{"formula": "BaIn2Al2", "sg": "Imm2", "xc": "PBEsol+SOC", "density of states within about 0.2 eV of the Fermi level [states/eV per atom]": 0.270}
{"formula": "HgSO4", "sg": "F-43m", "xc": "AM05", "mean electron effective mass [electron masses]": 0.43}
{"formula": "LiPdGaF6", "sg": "P-31c", "case": "+1% biaxial strain in the (0001) plane", "xc": "PET-OMat-S (machine-learned potential)", "energy relative to the unstrained cell [meV/atom]": 0.759, "mean in-plane stress, positive in tension [GPa]": 1.013}
{"formula": "Pt2NCl", "sg": "P-4m2", "xc": "optB88-vdW", "bulk modulus [GPa]": 127}
{"formula": "Pt3Zn3Sn2", "sg": "Pmm2", "case": "[100] axis strained uniaxially by -2%", "xc": "r2SCAN", "density of states within about 0.2 eV of the Fermi level [states/eV per atom]": 0.317, "energy relative to the unstrained cell [meV/atom]": 0.759, "uniaxial stress, positive in tension [GPa]": -0.783}
{"formula": "Al2InN3", "sg": "P-3m1", "case": "(0001) in-plane biaxial strain of -2%", "xc": "PBE", "lattice constant a [Å]": 2.967, "lattice constant c [Å]": 7.564, "density [g/cm³]": 6.072, "mean distance to the nearest neighbour [Å]": 2.087, "shortest distance from Al to its first shell of neighbours [Å]": 2.043, "longest distance from Al to its first shell of neighbours [Å]": 2.076}
{"formula": "FeCoB", "sg": "Ima2", "case": "(001) in-plane biaxial strain of +0.75%", "xc": "LDA", "net magnetic moment [μB per atom]": 0.91}
{"formula": "Cu3CoF6", "sg": "P21/c", "xc": "PBE+U", "lattice constant a [Å]": 5.364, "lattice constant b [Å]": 5.089, "lattice constant c [Å]": 10.44, "β of the conventional cell [°]": 117.2}